Simulation summary

Within RPBE//rev-vdW-DF2, the reaction dmap* → CH3CHCH2N(CH3)CH3* + O* on Al-terminated Ni2Al3(10-11) (dmap: 1-dimethylamino-2-propoxide) is found to have an E$_{TS}$ − E$_{IS}$, with the adsorbed reactant as initial state of 1.42 eV.
Within LAK on r2SCAN geometries, an O atom (bonded to 3 Ga at 1.82 to 2.03 Å) in amorphous Ga2O3 (defect-free, quenched sample 8) (remark: such values missed their lab check; a learned potential made the glass) is found to have a nuclear quadrupole coupling constant C_Q of ¹⁷O of 4.56 MHz.
Within PBEsol ΔSCF on r2SCAN+rVV10 geometries, an F atom (in C4F6; bonded to C; F-C 1.31 Å; one of 2 alike) of reacted hexafluorobutadiene (inserted into a surface Si-O bond) on dried a-SiO$_2$ slab with a free OH coverage of 1.4 nm⁻² and strained Si exposed at the surface (adsorption density 0.69 nm⁻²) (remark: not checked against measurements; one small patch, and a learned potential made the glass; the surface is metastable, as it has a lower form; other products may be lower) is found to have a shift in F 1s binding energy relative to F–C in gaseous C$_4$F$_6$ at 1.31 Å bond length of -0.62 eV.
Within r2SCAN molecular dynamics, one impact of a neutral 50 eV Ar atom on adsorbate-free MgO(100) (incident along the normal, aimed at a point 0.1 Å from the middle of the widest gap between the top atoms, on a line that passes 1.40 Å from O at the top and 1.45 Å from Mg at the top, slab at 0 K, depths below the host's highest atom, negative above it) (remark: one trajectory, not a mean) is found to have a projectile depth at 0.8 fs of -3.77 angstrom, a projectile depth at 5 fs of -3.12 angstrom, a projectile depth at 9.2 fs of -2.47 angstrom, a projectile depth at 13.4 fs of -1.82 angstrom, a projectile depth at 17.8 fs of -1.18 angstrom and a projectile depth at 21.8 fs of -0.67 angstrom.